crystal  system  functional  remark  E_t − E_v (0/-1), 4H-SiC [eV]  depth of the 0/-1 charge transition level below the conduction band edge of 4H-SiC [eV]  (0/-1) charge transition level above the VBM of amorphous SiO₂ [eV]  E_C − E_t (0/-1, a-SiO₂) [eV]  E_t − E_v (0/-2), 4H-SiC [eV]  depth of the 0/-2 charge transition level below the conduction band edge of 4H-SiC [eV]
C_i near SiO₂/4H-SiC on the polar (0001) and (0001̄) faces (model 3)  position 0.6 Å inside a-SiO₂ from interface 2, SiO₂ on the (0001̄) C face of 4H-SiC, charge state +2: 1 C + 1 O, charge state -2: 1 C + 1 H + 1 O + 1 Si  DFT-HSE06  one site in one model; one charge is only metastable; includes a wider rearrangement of the stack; the defect moves or rebonds away from this site; this method missed its lab check  3.47  -0.33  6.09  1.39  3.27  -0.13